First-principles data

Cl3Cu in C2/m, no. 12, ε_[001] = -2.4%, uniaxial
functional: r2SCAN+D4
largest single-site spin moment (m_max): 0.781 μ_B
energy relative to the unstrained structure: 0.869 meV/atom
applied uniaxial stress (σ > 0 for tension): -0.555 GPa